Task: estimate the PBE result for intermetallic Ni5Zn4Ga (space group P4/m) (uniaxial ε_[001] = -3.6%, ε_⊥ = 0).
Answer: ⟨d_NN⟩ 2.467 Å, smallest first-neighbour distance of nickel 2.454 Å and maximum first-shell bond length around nickel 3.038 Å

Q: What does rev-vdW-DF2 give for a sheet of GeSc2Se2Te2 (in-plane strain: -1%, biaxial)?
A: The ⟨d_NN⟩ is 2.749 Å, the vertical height h between the lowest and highest atoms is 10.63 Å, the smallest first-neighbour distance of scandium is 2.779 Å and the maximum first-shell bond length around scandium is 2.840 Å.